Simulation summary

compound & space group & system & method & remark & result & observed \\
\hline
ZrPtPd₂ & Cmcm & - & HISS & - & density of states within about 0.2 eV of the Fermi energy 0.201 states/eV per atom & - \\
CrMoNi₈ & P4/m & - & LAK & doubtful: it includes the strain energy of another functional's geometry & E_f 0.2 eV/atom & - \\
Ni₃RhAl₆ & Amm2 & - & MACE-MPA-0 (machine-learned potential) & - & transverse elastic wave velocity in the polycrystal 2.637 km s⁻¹; θD from the mean sound velocity 377.1 K & - \\
ScInSb2S6 & R3m & -3% biaxial strain in the (0001) plane & r2SCAN+rVV10 & without LO-TO splitting & highest phonon wavenumber at q = 0 (without LO–TO splitting) 366 cm-1 & - \\
RbKNb2O6 & I4mm & - & r²SCAN & - & ρ 5.045 g/cm3; mean nearest-neighbour (NN) spacing 2.095 Å; unit-cell edge length a 5.639 Å; unit cell dimension c 8.413 Å; mean nearest-neighbour (NN) distance of potassium for a coordination number of 12 2.875 Å; mean nearest-neighbour (NN) distance of rubidium for a coordination number of 12 2.874 Å & - \\
SrHg₂Si₂ & I4/mmm & - & HSE06 & - & density of states within about 0.2 eV of the Fermi energy 0.205 states/eV per atom & - \\
AlIn₅N₆ & R3 & - & HSE06 & - & calculated min. direct gap 1.290 eV & - \\
La₃RuSb & Pm3̄m & - & optB88-vdW & - & volume per atom 32 Å³ per atom & - \\
A-type Y2O3 & P-3m1 & +1.6% biaxial strain in the (0001) plane & DD-r2SCANH & - & calculated min. direct gap 7.083 eV & unstrained Y2O3 (Ia-3): band gap 5.6 eV (approximate) \\
La₂IrCuC & P4/mmm & - & PBEsol & - & ρ0λ within the basal plane 18.41 10⁻¹⁶ Ω m²; ρλ product along [001] 15.35 10⁻¹⁶ Ω m²; Hill-averaged Poisson ratio 0.318; longitudinal sound velocity vl (polycrystalline) 4.360 km s⁻¹; transverse elastic wave velocity in the polycrystal 2.253 km s⁻¹; θD from the mean sound velocity 271.8 K & - \\
hexagonal Mn3Ge & P63/mmc & +2.4% biaxial strain in the (0001) plane, other dimensions held & LDA (VWN) & - & calculated Eg 0.0 eV & unstrained Mn3Ge (phase not stated): band gap 0 eV (a metal, no gap) \\
YSc₂AlN₄ & R3̄m & - & HSE06 & - & lowest zone-centre optic mode frequency (negative when imaginary) 138.0 cm-1 & - \\
HfAlSi & Fdd2 & - & HSE12s+SOC & - & density of states within about 0.2 eV of the Fermi energy 0.526 states/eV per atom & - \\
MgFeO₄ & Pnc2 & - & r²SCAN & - & net magnetic moment μ 0.3 μB/atom & - \\
Al₂BAs₃ & I4̄m2 & 2 GPa & r2SCANh & - & calculated Eg 1.6 eV & - \\
TcNiPdSe₆ & P312 & - & rVV10 & without LO-TO splitting & highest phonon wavenumber at q = 0 (without LO–TO splitting) 219 cm-1 & - \\
Tl₂MoO₂S₂ & C2/c & constrained to the K₂MoO₂S₂ lattice & r²SCAN & - & calculated Eg 2.1 eV & - \\
Ga₄AlN₅ & R3m & - & PBEsol & - & static relative permittivity 10 & - \\
Sr₃PtO₄ & I4/mmm & constrained to the Ba₃PtO₄ lattice & SOGGA11 & without LO-TO splitting & highest phonon wavenumber at q = 0 (without LO–TO splitting) 568 cm-1 & - \\
Lu2AgC & R-3m & - & PBEsol & - & calculated Eg 0.0 eV & - \\
ScIrGa₂ & Cmcm & 1.5 GPa & r2SCAN+SOC & - & volume per atom 17 Å³ per atom & - \\
ZrSnS₂Te₂ & P3m1 & - & HSE06+D3(BJ) & - & lowest zone-centre optic mode frequency (negative when imaginary) 30.92 cm-1 & - \\
Zn6TiO8 & Fm-3m & +0.75% uniaxial strain along [111] & PBEsol & - & calculated min. direct gap 1.400 eV & - \\
Au2AgZn & P4/mmm & - & WC & - & density of states within about 0.2 eV of the Fermi energy 0.268 states/eV per atom; mean Fermi velocity ⟨vF⟩ 11.43 10⁵ m/s & - \\